First-principles data

[a mean-field microkinetic model on rev-vdW-DF2 (worse than guessing on published processes)] thermal ALD of molybdenum films on the Mo(110) substrate by sequential exposures to [Mo(acac)3] and B2H6, doses: 10 Pa for 2 s then 100 Pa for 10 s, with 5 s purges, acac: acetylacetonate (remark: this model missed its lab check; the precursor already loosens a ligand as it lands; the model has no sink for the precursor's carbon, so any that stays limits growth; no growth of Mo, with solid B favoured; that may be false, as this functional puts deposition too far uphill): net number of Mo atoms deposited per unit area per cycle at 200 °C = 0.00 atoms/nm², net number of Mo atoms deposited per unit area per cycle at 300 °C = 0.00 atoms/nm², net number of Mo atoms deposited per unit area per cycle at 400 °C = 0.00 atoms/nm²